Compound & Case & Functional & Result \\
\hline
antipolar orthorhombic ZrO$_2$ (space group Pbca) in which yttrium and silicon substitute for 6.25% and 3.12% of the cations, respectively, and 1.56% of the oxygen sites are left empty to compensate & stress-free, one quasi-random Zr29Y2SiO63 cell & r2SCAN+rVV10 & average Bader charge of Y 2.25 e; average Bader charge of Zr 2.69 e; average Bader charge of Si 3.30 e; average Bader charge of O -1.36 e \\
ZrO$_2$:(Y,Nb) in the polar Pca2₁ phase, on 6.25% and 6.25% of cation sites respectively & (001) film at 0% biaxial strain, one quasi-random Zr28Y2Nb2O64 cell & r2SCAN+rVV10 & average Bader charge of Y 2.25 e; average Bader charge of Zr 2.69 e; average Bader charge of Nb 2.88 e; average Bader charge of O -1.34 e \\
monoclinic P21/c HfO$_2$ with 6.25% cation-site Y doping and 1.56% of O sites vacant for charge compensation & clamped to the polar phase's (111) plane at +2% biaxial strain, in its own lowest orientation, one quasi-random Hf30Y2O63 cell & r2SCAN+rVV10 & average Bader charge of Y 2.23 e; average Bader charge of Hf 2.72 e; average Bader charge of O -1.36 e \\
Hf$_{0.5}$Zr$_{0.5}$O$_2$:(Y,Ta) in the polar Pca2₁ phase, on 6.25% and 6.25% of cation sites respectively & (001) film at 0% biaxial strain, one quasi-random Hf14Zr14Y2Ta2O64 cell & r2SCAN+rVV10 & average Bader charge of Y 2.25 e; average Bader charge of Hf 2.73 e; average Bader charge of Zr 2.69 e; average Bader charge of Ta 3.04 e; average Bader charge of O -1.35 e \\
antipolar orthorhombic (Pbca) HfO2 with Y on 6.25% of the cation sites and Nb on 6.25% of the cation sites & stress-free, one quasi-random Hf28Y2Nb2O64 cell & r2SCAN+rVV10 & average Bader charge of Y 2.25 e; average Bader charge of Hf 2.73 e; average Bader charge of Nb 2.89 e; average Bader charge of O -1.35 e \\
P21/c monoclinic HfO$_2$ with cation-site Y (12.5%) and anion-site F (6.25%) & stress-free, one quasi-random Hf28Y4O60F4 cell & r2SCAN+rVV10 & average Bader charge of Y 2.25 e; average Bader charge of Hf 2.72 e; average Bader charge of O -1.37 e; average Bader charge of F -0.81 e \\
antipolar o-Hf$_{0.5}$Zr$_{0.5}$O$_2$ (Pbca) with 3.12% of cation sites occupied by Y and 3.12% by Ta & stress-free, one quasi-random Hf15Zr15YTaO64 cell & r2SCAN+rVV10 & average Bader charge of Y 2.25 e; average Bader charge of Hf 2.73 e; average Bader charge of Zr 2.69 e; average Bader charge of Ta 3.04 e; average Bader charge of O -1.35 e \\
monoclinic P21/c HfO$_2$ with 18.8% cation-site Y doping and 4.69% of O sites vacant for charge compensation & stress-free, one quasi-random Hf26Y6O61 cell & r2SCAN+rVV10 & average Bader charge of Y 2.24 e; average Bader charge of Hf 2.71 e; average Bader charge of O -1.37 e \\